Simulation summary

At the r2SCAN meta-GGA level, the (110) As1 Ni3 S1 surface (Pmc2₁) (film thickness 9.5 Å) shows a work function of 4.88 eV.
At the MGGAC level, the (100) surface of WPt2Ni (I4/mmm) (9.5 Å film) shows a work function of 5.36 eV.
Experiment gives Nb3B2 (P4/mbm) a work function of 3.37 eV (298 K). At the BEEF-vdW level, the (101) surface of Nb3B2 (P4/mbm) (8.7 Å film) shows a work function of 4.00 eV.
At the GGA-PBEsol level, the (100) Ag1 Ba1 Ga1 Mg2 surface (I4mm) (film thickness 4.7 Å) shows a work function of 2.73 eV.
At the TM level, the (010) Al1 Hf2 Nb1 surface (Cmcm) (film thickness 9.9 Å) shows a work function of 3.92 eV.
At the HSE06 hybrid DFT level, the (001) Bi1 Mg4 Pd1 surface (C2/c) (film thickness 7.9 Å) shows a work function of 3.87 eV.
According to r2SCAN meta-GGA, a (010) slab of Sc1 Zn2 Zr1 (film thickness ~14 Å, {110}-oriented with respect to the parent cubic axes, Y in place of the outermost Sc) has a work function of 3.53 eV.
According to HISS, the (101̄0) Ba1 Ga4 Pt2 Rh1 surface (R3̄m) (film thickness 4.9 Å) has a work function of 4.05 eV.
At the HSE12s level, the (11-20) surface of Fe5Co (P-3m1) (7.9 Å film) shows a work function of 4.69 eV.
According to r2SCAN+rVV10, the (110) surface of SrCa2Zn3 (P4/mmm) (5.2 Å film) has a work function of 3.03 eV.
According to r2SCAN+D4, the (10-10) surface of Cd2HgO3 (R-3m) (3.9 Å film) has a work function of 5.02 eV.
According to HSE12, the (110) Al1 Co1 Ti1 surface (Cmcm) (film thickness 10.9 Å) has a work function of 3.46 eV.
According to TM, the (001) surface of FePSe (P21/c) (5.3 Å film) has a work function of 4.95 eV.
At the DFT-LDA level, a 2D slab of Mo1 Re1 Se4 (Pmmn) (1L) shows a work function of 4.53 eV.
According to r2SCAN meta-GGA, the (010) face of Ag₃O₄ (silver(II,III) oxide) (P2₁/c) (film thickness 9.2 Å) has a work function of 6.21 eV.
According to vdW-DF-cx, the (100) Ag1 Al3 surface (Pmmn) (film thickness 5.8 Å) (remark: doubtful) has a work function of 3.96 eV.
According to DFT-LDA, the (100) Ge1 Ir1 surface (Pnma) (film thickness 13.9 Å) has a work function of 5.04 eV.
At the GGA-PBEsol level, a (110) slab of Al1 Cu1 Mn1 Pt1 (ca. 11 Å thick, outermost aluminum exchanged for cadmium) shows a work function of 4.58 eV.
According to HLE17, the (112̄0) In1 Ni2 Y1 surface (R3̄m) (film thickness 4.4 Å) has a work function of 3.29 eV.
According to r2SCAN+SOC, the (110) surface of La5AgIn4 (P4/mmm) (10.4 Å film) has a work function of 2.85 eV.
At the SOGGA level, the (001) Ge4 Ir2 Pt1 surface (C2/m) (film thickness 16.9 Å) shows a work function of 4.70 eV.
According to GGA-PBEsol, the (110) Cr5 V3 surface (P4/mmm) (film thickness 10.1 Å) has a work function of 4.84 eV.
According to GGA-PBEsol, the (100) Ba1 In3 Pt1 surface (I4mm) (film thickness 4.8 Å) has a work function of 3.28 eV.
At the r2SCAN meta-GGA level, the (112̄0) Mg1 Zr3 surface (R3̄m) (film thickness 12.7 Å) shows a work function of 3.29 eV.
According to r2SCAN+SOC, the (001) Ge2 La3 Pt4 surface (C2/m) (film thickness 16.5 Å) has a work function of 3.60 eV.
According to r2SCAN+SOC, a 2D slab of TaS₂ (tantalum disulfide) has a work function of 5.21 eV.
At the HSE06 hybrid DFT level, a (110) slab of Co4 Cu1 (≈12-Å-thick layer, film plane {210} in the underlying cubic frame) shows a work function of 4.07 eV.
According to AM05, a (001) film of In6GaBi2 (about 8 Å thick (on the ordered crystal's own axes), with Sn for the outermost In) has a work function of 3.73 eV.
According to GGA-PBEsol, the (101̄0) Ge1 Te2 Y3 surface (P3̄m1) (film thickness 11.0 Å) has a work function of 3.40 eV.
According to r2SCAN meta-GGA, the (10-10) surface of Hf2AsP (R-3m) (4.3 Å film) has a work function of 4.09 eV.
According to GGA-PBEsol, the (101̄0) Pd6 Si1 Sn2 surface (P6̄2m) (film thickness 6.0 Å) has a work function of 4.64 eV.
At the GGA-PBEsol level, the (110) Se3 Ta2 surface (P2₁/m) (film thickness 5.9 Å) shows a work function of 4.35 eV.